Calculated properties

SrCu4As2 [P42/mnm], Mg substituting for Cu, 1 in 16
functional: r²SCAN
lattice constant a: 7.662 Å
lattice constant c: 3.971 Å
mean distance from the doped site to its 9 nearest neighbours: 2.750 Å
change in volume per atom: 1.983 %

Cu$_{2}$Y$_{3}$(100) slab [Cmmm], slab thickness = 4.4 Å
functional: optB88-vdW
density of states within about 0.2 eV of the Fermi level: 1.417 states/eV per atom

Zr$_{8}$N$_{3}$O$_{2}$(110) slab [C2/m], slab thickness = 11.0 Å
functional: vdW-DF3-opt2
remark: doubtful: it includes the strain energy of another functional's geometry
surface energy: 2.04 J/m2

FeB$_{2}$ (iron diboride) [P6$_{3}$/mmc], (10-10) surface plane, slab thickness = 4.8 Å
functional: PBEsol+SOC
net magnetic moment: 0.19 μB/atom

W3Cr [Fm-3m]
functional: LDA
volume: 14.4 Å³/atom

Sr4NiO6 [R-3c]
functional: HSE06
calculated gap between filled and empty levels: 2.904 eV

Pd$_{7}$ZrAs$_{2}$(100) slab [I4/mmm], slab thickness = 8.1 Å
functional: PBEsol
work function: 4.58 eV

NbTa$_{4}$Hf$_{3}$C$_{8}$ [Cm], O$_\text{C}$ (site 2 of 8), on 1 of 24 sublattice sites
functional: r²SCAN
lattice constant a: 5.545 Å
lattice constant b: 3.201 Å
lattice constant c: 21.01 Å
mean distance from the doped site to its 6 nearest neighbours: 2.380 Å
change in volume per atom: 0.184 %

NiZnAl4 [Fddd], Sn substituting for Al, 1 in 16
functional: HSE06
substitution energy: 0.39 eV

Mo$_{4}$Zr$_{4}$CN$_{7}$ [Pm], N$_\text{i}^{0}$, pure-element reservoirs, 32-atom supercell
functional: GAM
remark: doubtful: it includes the strain energy of another functional's geometry
formation energy: 0.89 eV

Al$_{5}$As$_{3}$PSb [Cm]
functional: PBEsol
formation energy: -0.38 eV/atom

Cu$_{5}$NiPt$_{4}$ [C2/m]
functional: EAM (force field)
remark: without LO-TO splitting
highest zone-center phonon frequency: 254 cm-1

TaVCSi [P-3m1], O$_\text{C}$ (next to 6 V), on 1 of 8 sublattice sites
functional: rMS-RPBEl
density of states within about 0.4 eV of the Fermi level: 0.476 states/eV per atom

GaZr$_{4}$PN$_{2}$(11-20) slab [P-6m2], slab thickness = 6.6 Å
functional: PBEsol
work function: 3.13 eV

SnSc$_{2}$MgO$_{6}$(10-10) slab [P-3m1], slab thickness = 11.6 Å
functional: HSEsol
calculated smallest direct gap: 2.823 eV

Ni$_{2}$Pt [Cmcm]
functional: MS-B86bl
density of states within about 0.2 eV of the Fermi level: 1.075 states/eV per atom
spin polarisation near the Fermi level: -72.59 %
largest spin moment on one atom: 0.854 μB